First-principles data

Within r²SCAN, Hg2MoO6Se in Pbcm is found to have an electron effective mass along a of 0.49 m_e, an electron mass parallel to the c-axis of 1.6 m_e and an effective mass of electrons along the crystallographic b axis of 3.4 m_e.
RhAs2O6 in C2/m was studied in r²SCAN, where its formation enthalpy equals -1.09 eV/atom.
Within r²SCAN, RhTa in P4/mmm is found to have an ε′(633 nm) of 8.6 and an Im(ε) at 633 nm of 26.
Within HSE, Au2SrF8 in Pnnm is found to have a theoretical band-gap energy of 4.74 eV.
Within r²SCAN, Sn2Zr3Hf3 in Pmmm is found to have a lightness (L*) of 75, an a* coordinate in CIELAB color space of 4, a b* (CIELAB color) of -3 and a colour coordinate C* (CIELAB) of 5.
Ga3AgSc4 in P4/mmm was studied in r²SCAN, where its V_zz(Sc) equals 0.29 ×10²¹ V/m², its η of the EFG at Sc equals 0.50, its size of the Sc NMR quadrupolar coupling C_Q equals 1.54 MHz, its frequency of the uppermost Sc NQR line equals 0.322 MHz, its V_zz(Ag) equals 0.06 ×10²¹ V/m² and its η of the EFG at Ag equals 0.00.
Within r²SCAN, Au6Ag2Si in P-62m is found to have a DOS(E_F) (with SOC) of 0.24 per eV per atom.
GaMn2B2 in Cmmm was studied in r²SCAN, where its Fermi-level density of states equals 0.29 per eV per atom.
Within r2SCAN+U, CoZnNa2F7 in Imma is found to have a shortest Co–F bond length of 1.92 Å, a shortest Zn–F bond length of 1.96 Å and a shortest Na–F bond length of 2.21 Å.
Within r2SCAN+rVV10 shifted to the HSE06 gap, CeSrP2 in R-3m is found to have a theoretical offset of the absorption onset above the band gap of 0.38 eV, a direct-transition absorption onset at α = 10 × 10⁴ cm⁻¹ of 1.66 eV, a linear absorption coefficient (direct transitions, 589 nm) of 43 per μm and an ideal solar cell efficiency for a 0.5 μm thick absorber with direct absorption only of 22.3 %.
Within r2SCAN+rVV10 shifted to the HSE06 gap, TbNdTl2Se4 in P2/m is found to have a RI at 589 nm (along b) of 2.97, a real part of the refractive index for E ∥ a at 589 nm of 2.98 and a refractive index along c* at a wavelength of 589 nm of 3.05.
Within r2SCAN+rVV10, C26H28CdN4O8 in P-1 is found to have an elastic stiffness C45 of -3.4 GPa, an elastic stiffness C46 of -0.9 GPa and an elastic stiffness C56 of -0.7 GPa.
InAg4Mg3 in R-3m was studied in r²SCAN, where its unscreened plasma energy of the conduction electrons equals 7.74 eV, its lowest of the three principal unscreened plasma energies equals 7.47 eV, its ħω of the lowest plasmon equals 8.76 eV, its localised surface plasmon Q factor (−ε_1/ε_2) for 633 nm light equals 0.32, its solar absorptance of an opaque sample equals 24 % and its visible transmittance T_vis at a film thickness of 10 nm equals 16 %.
Within r²SCAN, Au6GaAl2 in C2/c is found to have an atomic volume of 17.5 Å^3/atom.
Within r2SCAN+rVV10, UTl2Te2Br2 in P-1 is found to have an electron effective mass along a of 4.7 m_e, an effective mass m_n* for electrons 14° away from [01−1] of 21 m_e and an effective mass m_n* for electrons 10° away from [011] of 36 m_e.
Within r2SCAN+rVV10, NiN2Se2 in C2/m is found to have a Pugh's ratio B/G of 1.65, a longitudinal speed of sound of 3.12 km/s, a speed of sound (transverse waves) of 1.81 km/s, a Debye-averaged speed of sound of 2.01 km/s, a characteristic Debye temperature Θ of 220 K and a lower limit of lattice thermal conductivity of 0.51 W/mK.
Within r²SCAN, Pd9CrSb2 in P4/mmm (remark: metallic, and in good metals electrons carry most of the heat) is found to have a Pugh's ratio B/G of 2.92, a longitudinal speed of sound of 4.63 km/s, a speed of sound (transverse waves) of 2.25 km/s, a Debye-averaged speed of sound of 2.52 km/s, a characteristic Debye temperature Θ of 300 K and a lower limit of lattice thermal conductivity of 0.81 W/mK.
Within HSE, MgAuSe2O6 in C2/m is found to have a maximum absolute local magnetic moment on Au (atomic-sphere integration) of 0.51 Bohr magnetons.
SnCrSe3 in R-3 was studied in r2SCAN+rVV10, where its atomic volume equals 23.9 Å^3/atom.
RhWTa6 in I4/mmm was studied in r²SCAN, where its elastic stiffness C11 equals 362 GPa, its elastic stiffness C12 equals 174 GPa, its elastic stiffness C13 equals 169 GPa, its elastic stiffness C33 equals 325 GPa, its elastic stiffness C44 equals 106 GPa and its elastic stiffness C66 equals 92.1 GPa.
Li2Fe3(P2O7)2 in P21/c was studied in r2SCAN+U, where its V_zz(Li) equals 0.24 ×10²¹ V/m², its η of the EFG at Li equals 0.66, its size of the Li NMR quadrupolar coupling C_Q equals 0.232 MHz and its frequency of the uppermost Li NQR line equals 0.124 MHz.
Within r²SCAN, Fe5Ta4Hf in P4/mmm is found to have a ρλ along the worst axis of 12.6 ×10⁻¹⁶ Ω m² and a transport spin polarization P_t of 59 %.
Within r2SCAN+rVV10, UK2O2Br4 in C2/m is found to have a DOS effective mass m_d* of the conduction band of 39 m_e, an effective density of states in the conduction band at 300 K of 6e+21 cm^-3, an energy distance from the lowest conduction band to the next of 0.02 eV, a hole effective mass of 2.3 m_e, an effective hole mass for density of states calculations of 13 m_e and an effective valence band density of states (300 K) of 1.1e+21 cm^-3.
Within r²SCAN, GaCr3C in Cmcm is found to have a 3d-projected electron count per Cr site in the occupied bands of 5.0, an occupied Cr 3d band centre relative to E_F of -2.29 eV, a 4s-projected electron count per Ga site in the occupied bands of 1.1, an occupied Ga 4s band centre relative to E_F of -7.17 eV, a 4p-projected electron count per Ga site in the occupied bands of 2.4 and an occupied Ga 4p band centre relative to E_F of -3.25 eV.
BaLaAu2 in Pmn21 was studied in r²SCAN, where its average Bader volume of Ba equals 29.1 Å³, its average Bader volume of La equals 24.3 Å³ and its average Bader volume of Au equals 34.0 Å³.
MgCu2SiSe2S2 in Fmm2 was studied in r²SCAN, where its compression modulus equals 73 GPa.
Within r²SCAN, ScNi7 in P-6m2 is found to have a ρλ along the worst axis of 13.5 ×10⁻¹⁶ Ω m² and a transport spin polarization P_t of 21 %.
Sc5O7 in C2/m was studied in r²SCAN, where its interband imaginary permittivity ε″ at 3 eV equals 0.24 and its interband imaginary permittivity ε″ at 5 eV equals 0.70.
Within r²SCAN, VFeB in Pmma is found to have a ρλ along the worst axis of 46.3 ×10⁻¹⁶ Ω m².
Sn3Pt2Ba3 in Cmcm was studied in r²SCAN, where its atomic volume equals 30.8 Å^3/atom.
Within HSE, CuS2Cl in P21/c is found to have a theoretical band-gap energy of 1.86 eV.
Within r²SCAN, RhNi2Ta in P4/mmm is found to have a d_NN(Ni–Ni) of 2.61 Å and a shortest Ta–Rh bond length of 2.61 Å.